La3RuIn [P63/mmc] / GGA-PBEsol / DOS within ~0.2 eV of EF: 0.696 states/eV per atom / VRH shear modulus G: 26.65 GPa / Hill Young's modulus EH: 67.06 GPa / elastic modulus C11: 79.93 GPa / elastic modulus C12: 27.88 GPa / elastic modulus C13: 26.27 GPa
LaAu2, (110)-oriented film, thickness of about 8 Å, with substitution of the outermost Au by Cu / BEEF-vdW / DOS within ~0.2 eV of EF: 0.837 states/eV per atom
Ba2MnO4 [I4/mmm], (001) slab, 13.1 Å thick film / r²SCAN (remark: not the ground state) / DOS within ~0.2 eV of EF: 0.149 states/eV per atom / spin polarization around the Fermi energy: 82.52 % / maximum atom-resolved spin moment: 2.608 μB
ZrTi2C3 [I4/mmm], (110) surface, 6.7 Å film / r²SCAN / DOS within ~0.2 eV of EF: 0.185 states/eV per atom